First-principles data

[r2SCAN+rVV10] fluorinated m-ZrO₂(1̄11), F areal density 18.0 × 10¹⁴ cm⁻², ligand transfer F* + Ga(NMe2)3 → NMe2* + GaF(NMe2)2, which hands NMe2 to a top Zr atom (originally bonded to 5 F and 3 O), 1.33 nm² cell (remark: the starting site has a lower form; the surface is metastable, as it has a lower form): Bader charge of the reacting Zr atom at the transition state = 2.69 e, Bader charge of the reacting F atom at the transition state = -0.75 e, Bader charge of the reacting Ga atom at the transition state = 1.71 e, Bader charge of the reacting N atom at the transition state = -1.22 e
[r2SCAN+rVV10] α-cristobalite SiO₂ cut along the (101) plane and hydroxylated to 4.9 Q³ Si–OH groups per nm², etch step (*O)3ZrF + H2O(g) → (*O)2ZrF(OH)···*OH (H2O adding across the Zr-O back bond; Zr in place of the reacting Si atom), 1.63 nm² cell (remark: charges from the smooth valence density): Bader charge of the reacting Zr atom at the transition state = 2.71 e, Bader charge of the reacting H atom at the transition state = 0.67 e